Cd6HgTe7 in R3m, neutral Cd vacancy (site 5 of 6), 42-atom cell, from the pure elements / r2SCAN+D4 (remark: doubtful: it includes the strain energy of another functional's geometry) / formation energy 2.97 eV